[ωB97M-V//ωB97X-D3(BJ)] gaseous IrS2⁺, rearranged, cation of: iridium disulfide (remark: a ground state's spin is unsure; spin-contaminated): GS spin multiplicity = 1
[TASK on r2SCAN geometries] Si (Fd-3m) with Bi on 1.85% of the Si sites (9.2×10²⁰ cm⁻³), periodic array of neutral dopants, at the undoped r2SCAN lattice, no spin-orbit coupling (remark: the same calculation in HSE06 missed its lab check): electron optical mass (pristine host, rigid-band model, same carrier concentration) = 0.353 m₀, unscreened plasma energy of the undoped host in the rigid-band approximation at the same electron concentration = 1.89 eV